Computed values

monoclinic O2Zr (space group #14), defect pair of the F interstitial and a substitutional Ga impurity at the Zr site (F_i–Ga_Zr), -2 charge state, on the oxygen site with 3 zirconium neighbors between 2.05 and 2.16 Å by r²SCAN => net Bader charge of one oxygen atom located 1.6 Å from the centre of the defect -1.28 e, net Bader charge of one zirconium atom located 2.0 Å from the centre of the defect 2.67 e, net Bader charge of one oxygen atom located 2.0 Å from the centre of the defect -1.35 e, net Bader charge of one zirconium atom located 2.1 Å from the centre of the defect 2.67 e, net Bader charge of one oxygen atom located 2.2 Å from the centre of the defect -1.30 e, net Bader charge of one oxygen atom located 2.6 Å from the centre of the defect -1.28 e
F-terminated monoclinic HfO2(001) (7.6 bridging F/nm²), O atom (bonded to C) of intact adsorbed CO2, θ = 0.95 nm⁻² by r2SCAN on r2SCAN+rVV10 geometries (remark: one of several forms of this termination; the surface is metastable, as it has a lower form) => ground-state Bader charge of O -1.07 e
α-Al2O3(0001) with mixed termination after chlorination, 5.1 terminal Cl and 5.1 bridging OH per square nanometre, surface O atom (bonded to 3 Al, and to Zr of the adsorbate; 2.4 Å below the adsorbate-free surface's top heavy atom) beside the adsorbed product of the step O-H* + Zr(NMe2)4 → O-Zr(NMe2)3* + HNMe2, θ = 0.73 nm⁻² by r2SCAN on r2SCAN+rVV10 geometries (remark: the product may have lower forms) => ground-state Bader charge of O -1.64 e, q_Bader(O) with the core hole (hole charge included) -0.95 e
hydroxylated β-Ga2O3(010) at a terminal OH coverage of 5.8 nm⁻² and a bridging OH coverage of 5.8 nm⁻², O atom (in C4H10GaO3; bonded to 2 O; accepting an H bond from O) of the adsorbed product of the step O-GaEt2* + O3 → O-GaEt(CH2CH2-OOOH)* (earlier: GaEt3 binds at O-H and loses Et as C2H6), θ = 0.73 nm⁻² by r2SCAN on r2SCAN+rVV10 geometries (remark: the product may have lower forms; less sure, as electrons probably drifted into a level that the hole pulls down) => q_Bader(O) with the core hole (hole charge included) -0.01 e, gain in QTAIM electron population of the adsorbate due to the core hole (exaggerates the charge transfer) 0.19
(101) surface of α-cristobalite SiO2 with a single-silanol density of 4.9 nm⁻², surface O atom (bonded to Si, and to W of the adsorbate; 0.1 Å above the adsorbate-free surface's top heavy atom) beside the adsorbed product of the step O-WF5* + AlMe3 → O-WMeF4* + AlMe2F (earlier: WF6 binds at O-H and loses F as HF), θ = 0.61 nm⁻² by r2SCAN on r2SCAN+rVV10 geometries (remark: the product may have lower forms) => ground-state Bader charge of O -1.27 e, q_Bader(O) with the core hole (hole charge included) -0.78 e
HfZrO4 (space group Pc), C on O's site next to Y on Hf's site, polar orthorhombic phase, Hf and Zr in alternate (001) planes, charge -1, on the O site with 2 Hf at 2.12 to 2.24 Å and 2 Zr at 2.15 to 2.26 Å by r²SCAN => net Bader charge of one oxygen atom located 3.4 Å from the centre of the defect -1.33 e, net Bader charge of one oxygen atom located 3.6 Å from the centre of the defect -1.33 e, net Bader charge of one zirconium atom located 5.0 Å from the centre of the defect 2.66 e
cubic O3Y2 (space group #206), defect pair of the H interstitial and a substitutional Si impurity at the Y site (H_i–Si_Y), +2 charge state, on the yttrium site with 6 oxygen neighbors between 2.25 and 2.33 Å by r²SCAN => net Bader charge of one oxygen atom located 3.7 Å from the centre of the defect -1.59 e, net Bader charge of one oxygen atom located 3.8 Å from the centre of the defect -1.46 e, net Bader charge of one oxygen atom located 3.9 Å from the centre of the defect -1.45 e, net Bader charge of one oxygen atom located 4.0 Å from the centre of the defect -1.42 e, net Bader charge of one yttrium atom located 4.2 Å from the centre of the defect 2.19 e, net Bader charge of one yttrium atom located 4.6 Å from the centre of the defect 2.21 e
hydroxyl-terminated hexagonal La2O3(0001) with a surface OH density of 10.0 nm⁻², surface O atom (bonded to H and 2 La, and to Hf of the adsorbate; 0.1 Å above the adsorbate-free surface's top heavy atom) beside intact adsorbed HfCl4, θ = 0.83 nm⁻² by r2SCAN on r2SCAN+rVV10 geometries (remark: one of several forms of this termination; the surface is metastable, as it has a lower form; a bond of the surface opens) => ground-state Bader charge of O -1.36 e